r²SCAN run on cubic Ag6PdNa (space group Fm-3m) finished: density = 9.30 g/cm³, states at Fermi level = 0.265 per eV per atom
r²SCAN run on VPd2 (space group Immm) finished: density = 10.12 g/cm³, energy above competing phases = -48 meV/atom, cohesive energy = 4.60 eV/atom, states at Fermi level = 0.63 per eV per atom
r2SCAN+rVV10 run on Na4TiSe4 (space group Pnma) finished: density = 3.33 g/cm³, energy above competing phases = 10 meV/atom, cohesive energy = 3.57 eV/atom
r²SCAN run on orthorhombic Cs2WO4 (cesium tungstate) (space group Pnma) finished: density = 5.19 g/cm³, energy above competing phases = -139 meV/atom, cohesive energy = 5.33 eV/atom
r2SCAN+rVV10 run on tetragonal Bi2Ba2K4O (space group I4/mmm) finished: density = 4.74 g/cm³, energy above competing phases = 4 meV/atom, cohesive energy = 2.95 eV/atom
r²SCAN run on CsScF4 (space group P4/mmm) finished: density = 3.78 g/cm³, energy above competing phases = 8 meV/atom, cohesive energy = 5.26 eV/atom
r²SCAN run on rhombohedral BiAgNa2 (space group R3m) finished: density = 5.80 g/cm³, energy above competing phases = 54 meV/atom, cohesive energy = 2.14 eV/atom, states at Fermi level = 0.02 per eV per atom
r²SCAN run on hexagonal Co3Ti3B2P (space group P-62m) finished: density = 6.38 g/cm³, cohesive energy = 5.65 eV/atom, states at Fermi level = 0.296 per eV per atom
r2SCAN+U run on cubic NiSrO2 (space group Fd-3m) finished: density = 5.91 g/cm³, energy above competing phases = 179 meV/atom
r2SCAN+rVV10 run on tetragonal RaPoO3 (space group I4/mcm) finished: density = 9.26 g/cm³, energy above competing phases = -50 meV/atom, cohesive energy = 4.52 eV/atom, states at Fermi level = 0.00 per eV per atom
r²SCAN run on tetragonal CuTi5Sb2 (space group I4/mcm) finished: density = 6.54 g/cm³, energy above competing phases = 19 meV/atom, cohesive energy = 4.48 eV/atom, states at Fermi level = 0.94 per eV per atom
GGA-PBEsol run on hexagonal PdCa2SiC6 (space group P-6m2) finished: density = 3.56 g/cm³, states at Fermi level = 0.39 per eV per atom
GGA-PBE run on cubic perovskite lead metagermanate finished: density = 9.22 g/cm³, energy above competing phases = 217 meV/atom, cohesive energy = 4.48 eV/atom, states at Fermi level = 0.04 per eV per atom; vs observed: PbGeO3 (phase not stated): density 6.54 g/cm³ (single crystal)
r²SCAN run on hexagonal TlPt (space group P6_3/mmc) finished: density = 15.25 g/cm³, energy above competing phases = -43 meV/atom, cohesive energy = 4.07 eV/atom, states at Fermi level = 0.30 per eV per atom
r²SCAN run on orthorhombic CdMgGeSe4 (space group Pnma) finished: density = 4.98 g/cm³, cohesive energy = 3.15 eV/atom
GGA-PBE run on hexagonal RhSeI (space group P6_3mc) finished: density = 6.18 g/cm³, energy above competing phases = 60 meV/atom, cohesive energy = 3.52 eV/atom
r2SCAN+rVV10 run on orthorhombic Be2Rb2O3 (space group Immm) finished: density = 2.97 g/cm³, cohesive energy = 4.84 eV/atom
r2SCAN+D4 run on orthorhombic Ag2O3 (silver(III) oxide) (space group Fdd2), no spin finished: density = 7.12 g/cm³; vs observed: Ag2O3 (Fdd2): density 7.084 g/cm³
r²SCAN run on cubic CuCaH3 (space group Pm-3m) finished: density = 3.82 g/cm³, cohesive energy = 2.96 eV/atom, states at Fermi level = 0.035 per eV per atom
r2SCAN+D4 run on trigonal Hf2PtSe4S2 (space group P3m1) finished: density = 7.28 g/cm³, energy above competing phases = 4 meV/atom
r²SCAN run on Lu2(CN2)3 (space group R32) finished: density = 4.68 g/cm³, energy above competing phases = 47 meV/atom, cohesive energy = 6.35 eV/atom
r2SCAN+rVV10 run on tetragonal CsGeBr3 (cesium germanium bromide) (space group P4mm) finished: density = 4.39 g/cm³, energy above competing phases = 5 meV/atom, cohesive energy = 3.09 eV/atom
r²SCAN run on orthorhombic Na3Dy2B3O9 (space group Amm2) finished: density = 5.07 g/cm³, energy above competing phases = 11 meV/atom
r²SCAN run on orthorhombic HfLiCsTe3 (space group Cmcm) finished: density = 5.78 g/cm³, energy above competing phases = 14 meV/atom, cohesive energy = 3.74 eV/atom